First-principles data

Formula	Case	Method	Result
hydroxylated α-cristobalite SiO2(101) (4.9 OH/nm², single silanols)	etch step (*O)2SnF2 + HF(g) → (*O)SnF3···*OH (HF adding across the Sn-O back bond; once the site has reacted with 1 HF; Sn in place of the reacting Si atom; the site also has a dative bond to *OH), 1.63 nm² cell	r2SCAN+rVV10	ZPE(TS) − ZPE(adsorbed reactant) -0.08 eV; ZPE correction to the transition-state energy relative to the separated reactants 0.01 eV; change in zero-point energy upon adsorption, before reaction 0.08 eV; ZPE correction to the reaction energy (separated reactants → product) 0.10 eV
dimerized Si(100)-(2×1), θ(H) = 1 ML, one H on every dimer atom	reaction Si-H* + SiHCl3 → Si-SiHCl2* + HCl (ligand exchange on a hydrogen-ended surface), 1.18 nm² cell	r2SCAN+rVV10	zero-point correction to Ea from the adsorbed state -0.08 eV; zero-point energy correction to the transition-state energy relative to the separated reactants -0.06 eV; change in zero-point energy on adsorption, before reaction 0.01 eV; ΔZPE of reaction (separated reactants → separated products) -0.05 eV
clean 2-layer Ge/Si(001)-2×1	reaction PH3(g) → PH2* + H* (dissociative adsorption) at the two atoms of one dimer (bare Ge and bare Ge), 2.36 nm² cell	r2SCAN+rVV10	zero-point correction to Ea from the adsorbed state -0.11 eV; zero-point energy correction to the transition-state energy relative to the separated reactants -0.02 eV; change in zero-point energy on adsorption, before reaction 0.08 eV; zero-point energy correction to the reaction energy from the separated reactants to the product 0.04 eV
Ge(100)-(2×1), with one H on each dimer atom	reaction Ge-H* + HfCl4 → Ge-Cl* + HfHCl3 (ligand's swap with surface hydrogen), 1.28 nm² cell	r2SCAN+rVV10	zero-point correction to Ea from the adsorbed state -0.02 eV; zero-point energy correction to the transition-state energy relative to the separated reactants -0.01 eV; change in zero-point energy on adsorption, before reaction 0.01 eV; ΔZPE of reaction (separated reactants → separated products) -0.03 eV